Computed values

Br-terminated Si(100)-(2×1), one Br per dimer atom, etch step (*Si)2(*SiBr)SiBr + Cl(g) → (*Si)2SiBrCl + *SiBr• (Cl• breaking the Si-Si dimer bond), 1.18 nm² supercell / transition-state theory on HSE06-D3(BJ)//r2SCAN+rVV10 (remark: this method missed its lab check on barriers; a barrierless path may exist; semilocal DFT tends to lower or remove radicals' barriers; without the halogen atom's spin-orbit coupling) / base-10 logarithm of the forward rate per unoccupied site in s⁻¹, from the gas at 1 Torr, 25 °C: 3.6 / base-10 logarithm of the forward rate per unoccupied site in s⁻¹, from the gas at 1 Torr, 250 °C: 3.9 / base-10 logarithm of the forward rate per unoccupied site in s⁻¹, from the gas at 1 Torr, 600 °C: 4.2